DFT results

Within DFT-PBEsol, Fe2AlGe (space group P4/mmm) is found to have a magnetic moment of 0.05 μB per atom.
Within TPSS, MnAl2S2Se2 (space group P1, no. 1) is found to have a magnetic moment of 0.71 μB per atom.
Within DFT-r2SCAN, MgMoF6 (space group R-3) (remark: doubtful: it relaxed to a cell whose proportions differ from the given one's by over 8%) is found to have a magnetic moment of 0.25 μB per atom.
Sr2EuAl (space group P4mm) was studied in r2SCAN+SOC, where its magnetic moment equals 1.88 μB per atom.